DFT results

Within r2SCAN, an O atom (bonded to 1 In, 1 Ga and 2 Zn; 3.91 Å from the defect) at an O vacancy (charge +2; the missing O was bonded to 3 Ga and 1 Zn; nearest metals Ga at 2.1 Å, Zn at 2.3 Å, Ga at 2.4 Å, Ga at 2.4 Å and Ga at 3.1 Å) in InGaZnO4 in a low-density amorphous state at 5.53 g/cm³ (remark: not checked against measurements; a learned potential made the glass; without the cell's charged background, about 0.2 eV higher per unit of positive charge; with the core hole its sign may differ) is found to have an O 1s binding energy shift in the initial-state approximation, relative to the O mean in the pristine film of 0.59 eV and an initial-state O 1s core-level binding energy shift relative to the same atom in the defect-free structure of 0.51 eV. An O atom (bonded to 2 In and 2 Zn; 3.35 Å from the defect) (the higher in shift of 2 such) at interstitial H (charge -1; as a hydroxyl; nearest metals Zn at 2.3 Å, Zn at 2.4 Å, In at 2.7 Å, Zn at 2.7 Å and Zn at 2.8 Å) in amorphous In-Zn oxide (In:Zn = 1:3) was studied in r2SCAN (remark: not checked against measurements; a learned potential made the glass; it may ionize in a larger cell; metals trap two of the electrons, and in HSE06 such forms are almost never as stable as charge +1; without the cell's charged background, about 0.2 eV higher per unit of positive charge; with the core hole its sign may differ), where its O 1s binding energy shift in the initial-state approximation, relative to the O mean in the pristine film equals -0.22 eV and its initial-state O 1s core-level binding energy shift relative to the same atom in the defect-free structure equals -0.03 eV. Within r2SCAN, an O atom (bonded to 1 Ga and 3 Zn; 3.73 Å from the defect) at an O vacancy (charge +2; the missing O was bonded to 1 Ga and 3 Zn; nearest metals Zn at 2.1 Å, Ga at 2.3 Å, Zn at 2.5 Å, Zn at 2.6 Å and Zn at 3.1 Å) in amorphous mixed oxide of indium, gallium and zinc in the atomic proportions 1:3:6 (remark: not checked against measurements; a learned potential made the glass; includes a lasting rearrangement of the glass; without the cell's charged background, about 0.2 eV higher per unit of positive charge; with the core hole its sign may differ) is found to have an O 1s binding energy shift in the initial-state approximation, relative to the O mean in the pristine film of -0.33 eV and an initial-state O 1s core-level binding energy shift relative to the same atom in the defect-free structure of 0.13 eV. An O atom (bonded to 1 In and 2 Ga; 2.87 Å from the defect) at an O vacancy holding one H (charge -1; as H on metal; the missing O was bonded to 1 In and 2 Ga; nearest metals In at 1.6 Å, Ga at 1.7 Å, Ga at 2.0 Å, Zn at 3.4 Å and In at 3.8 Å) in amorphous mixed oxide of indium, gallium and zinc in the atomic proportions 1:2:1 was studied in r2SCAN (remark: not checked against measurements; a learned potential made the glass; metals trap two of the electrons, and in HSE06 such forms are almost never as stable as charge +1; without the cell's charged background, about 0.2 eV higher per unit of positive charge; with the core hole its sign may differ), where its O 1s binding energy shift in the initial-state approximation, relative to the O mean in the pristine film equals -0.41 eV and its initial-state O 1s core-level binding energy shift relative to the same atom in the defect-free structure equals 0.02 eV.